{"compound": "GeSiO4", "space_group": "P21", "system": "on the lattice of SnSiO4", "method": "HSE06@PBE", "calculated smallest direct gap [eV]": 5.729}